Computed values

gaseous Zn(Me-amd)2, name: bis(N,N'-dimethylacetamidinato)zinc by ωB97X-D3(BJ) -> zero-point energy 7.164 eV
gaseous MgCl(OSiMe3)⁻, doublet, anion of: chloro(trimethylsiloxo)magnesium by ωB97X-D3(BJ) -> zero-point energy 3.164 eV
gaseous TaCl3I, name: trichloroiodotantalum by ωB97X-D3(BJ) -> zero-point energy 0.117 eV, lowest harmonic vibrational wavenumber 55 1/cm, highest normal-mode frequency (harmonic) 417 1/cm
gaseous SeH(NCO), name: hydrido(isocyanato)selenium by ωB97X-D3(BJ) -> zero-point energy 0.572 eV, lowest harmonic vibrational wavenumber 74 1/cm, highest normal-mode frequency (harmonic) 2494 1/cm
gaseous SiFCl⁻, doublet, anion of: chlorofluorosilylene by ωB97X-D3(BJ) -> zero-point energy 0.080 eV
gaseous Sn(NH2)2, name: diamidotin by ωB97X-D3(BJ) -> zero-point energy 1.348 eV, lowest harmonic vibrational wavenumber 203 1/cm, highest normal-mode frequency (harmonic) 3706 1/cm
gaseous P(tBu)⁺, doublet, rearranged, cation of: (tert-butyl)phosphorus by ωB97X-D3(BJ) -> zero-point energy 3.215 eV
gaseous SiBrI, name: bromoiodosilylene by ωB97X-D3(BJ) -> zero-point energy 0.056 eV
gaseous Mo(C6H6)⁺, doublet, cation of: (benzene)molybdenum by ωB97X-D3(BJ) -> zero-point energy 2.805 eV
gaseous TaF5(AsH3)⁻, doublet, anion of: (arsine)pentafluorotantalum by ωB97X-D3(BJ) -> zero-point energy 0.919 eV
gaseous CuCl(N2)⁻, doublet, anion of: chloro(dinitrogen)copper by ωB97X-D3(BJ) -> zero-point energy 0.191 eV
gaseous Rh(MeCp)(C4H6)⁺, doublet, cation of: (butadiene)(methylcyclopentadienyl)rhodium by ωB97X-D3(BJ) -> zero-point energy 5.511 eV
gaseous Ga(SH)3⁺, doublet, cation of: tris(sulfanyl)gallium by ωB97X-D3(BJ) -> zero-point energy 0.789 eV, lowest harmonic vibrational wavenumber 88 1/cm, highest normal-mode frequency (harmonic) 2724 1/cm
gaseous Ru(OMe)3, name: trimethoxoruthenium by ωB97X-D3(BJ) -> zero-point energy 3.420 eV
gaseous Mo(OMe)⁺, quintet, cation of: methoxomolybdenum by ωB97X-D3(BJ) -> zero-point energy 1.111 eV, lowest harmonic vibrational wavenumber 63 1/cm, highest normal-mode frequency (harmonic) 3184 1/cm
gaseous TiCl2(OtBu)⁻, triplet, anion of: (tert-butoxo)dichlorotitanium by ωB97X-D3(BJ) -> zero-point energy 3.464 eV